Calculated properties

(001) Ba3P6Si4 surface (#11) | r2SCAN meta-GGA | surface energy per unit area: 0.65 J/m2
(110) CuInMg2S4 surface (#31) | r2SCAN meta-GGA | surface energy per unit area: 0.50 J/m2
(101) Bi17In6O36Y surface (#1) | r2SCAN meta-GGA | surface energy per unit area: 0.42 J/m2
(20-21) NSc6Zr2 surface (#164) | r2SCAN meta-GGA | surface energy per unit area: 1.38 J/m2
(301) Ga2Zr3 surface (#127) | r2SCAN meta-GGA | surface energy per unit area: 1.92 J/m2
(310) columbite manganese niobate surface | r2SCAN meta-GGA | surface energy per unit area: 1.01 J/m2
(10-12) Pd2SbSn surface (#187) | r2SCAN meta-GGA | surface energy per unit area: 1.00 J/m2
(001) In3Os surface (#136) | r²SCAN+rVV10 (remark: may be polar) | surface energy per unit area: 1.45 J/m2
(110) BPSi2 surface (#122) | r2SCAN meta-GGA | surface energy per unit area: 1.90 J/m2
Pd2BiTe (P-6m2), (11-22) surface | r²SCAN+rVV10 | surface energy per unit area: 0.79 J/m2
Sr3EuO4 (Cmmm), (010) surface | r²SCAN+rVV10 | surface energy per unit area: 0.71 J/m2
(12-2) Ga2La4O9 surface (#14) | r2SCAN meta-GGA (remark: perhaps lowered by a distortion) | surface energy per unit area: 1.09 J/m2
(111) GeI4Mn surface (#12) | r²SCAN+rVV10 | surface energy per unit area: 0.24 J/m2
(001) Ag3Zr2 surface (#129) | r²SCAN+rVV10 | surface energy per unit area: 1.71 J/m2
(110) D1a Ni4W surface, spin-paired calculation | r2SCAN meta-GGA | surface energy per unit area: 2.91 J/m2
(112) GaNdSb2 surface (#122) | r²SCAN+rVV10 | surface energy per unit area: 0.87 J/m2
Ba2In2O5 (Ima2), (010) surface | r²SCAN+rVV10 | surface energy per unit area: 1.19 J/m2
(100) F8HfPb2 surface (#12) | r2SCAN meta-GGA | surface energy per unit area: 0.24 J/m2
(102) Ag2CuPTe4 surface (#82) | r²SCAN+rVV10 | surface energy per unit area: 0.42 J/m2
(001) AgAsIn2Te2 surface (#119) | r²SCAN+rVV10 (remark: may be polar) | surface energy per unit area: 0.90 J/m2
(110) As2Cs2Pt surface (#63) | r2SCAN meta-GGA | surface energy per unit area: 0.20 J/m2
TlMgCl3 (thallium magnesium chloride) (#62), (111) surface | r²SCAN+rVV10 | surface energy per unit area: 0.44 J/m2
(111) B3Ir2Mg4 surface (#12) | r2SCAN meta-GGA | surface energy per unit area: 1.47 J/m2
(111) C7PdSi4V20 surface (#35) | r2SCAN meta-GGA | surface energy per unit area: 2.68 J/m2
(121) F48In8MoP7 surface (#2) | r2SCAN meta-GGA | surface energy per unit area: 0.10 J/m2
(010) I4LiY surface (#13) | r2SCAN meta-GGA | surface energy per unit area: 0.08 J/m2
HgBeSe2 (P-4m2), (100) surface | r²SCAN+rVV10 | surface energy per unit area: 0.43 J/m2
(211) Au2Hf surface (#139) | DFT (PBEsol) | surface energy per unit area: 1.73 J/m2
(111) IrSiY surface (#198) | r2SCAN meta-GGA | surface energy per unit area: 1.83 J/m2
(110) CeCuGe2 surface (#63) | r2SCAN meta-GGA | surface energy per unit area: 1.08 J/m2
(100) OSn2Zr6 surface (#128) | r2SCAN meta-GGA | surface energy per unit area: 1.60 J/m2
(111) AlGe5NiY2 surface (#38), spin-paired calculation | r2SCAN meta-GGA | surface energy per unit area: 1.11 J/m2